## amorphous InGaZnO4, Zn atom (with a share of the trapped electrons; neighbours O at 1.94, 2.02 and 2.11 Å; nearest metal Ga at 2.58 Å; 1.56 Å from the defect) at an O vacancy holding one H (charge -1; as H on metal; the missing O was bonded to 1 In and 2 Ga; nearest metals Ga at 1.5 Å, Zn at 1.6 Å, Zn at 2.3 Å, Ga at 2.5 Å and Ga at 3.0 Å)
LAK ΔSCF on r2SCAN geometries results
remark: not checked against measurements; a learned potential made the glass; metals trap two of the electrons, and in HSE06 such forms are almost never as stable as charge +1; without the cell's charged background, about 0.2 eV higher per unit of positive charge
ΔBE(Zn 2p) relative to the Zn mean in the defect-free film: -0.20 eV